BiAlV (P3112, no. 151), (0001) facet, t_film = 12.1 Å
functional: vdW-DF-cx
remark: doubtful
net magnetic moment μ: 0.2 μB/atom

NiPd2Co (Pmm2, no. 25)
functional: RPBE
net magnetic moment μ: 0.8 μB/atom

B19 AuTi (Pmma, no. 51), (110) facet, t_film = 4.9 Å
functional: RPBE
net magnetic moment μ: 0.5 μB/atom

Fe2CsSiAs (I4mm, no. 107)
functional: GGA-PBEsol
net magnetic moment μ: 0.5 μB/atom